tetragonal C10H8CdN2O4S (No. 113), hole transport / HSE06 + SOC / Seebeck coefficient S at T = 900 K and doping concentration 1e+18 cm⁻³: 735 μV/K / Seebeck coefficient S at T = 900 K and doping concentration 1e+19 cm⁻³: 537 μV/K / Seebeck coefficient S at T = 900 K and doping concentration 1e+20 cm⁻³: 339 μV/K / Seebeck coefficient S at T = 900 K and doping concentration 1e+21 cm⁻³: 146 μV/K
rhombohedral barium carbonate (No. 160), hole transport / HSE06 + SOC / Seebeck coefficient S at T = 600 K and doping concentration 1e+18 cm⁻³: 738 μV/K / Seebeck coefficient S at T = 600 K and doping concentration 1e+19 cm⁻³: 540 μV/K / Seebeck coefficient S at T = 600 K and doping concentration 1e+20 cm⁻³: 344 μV/K / Seebeck coefficient S at T = 600 K and doping concentration 1e+21 cm⁻³: 162 μV/K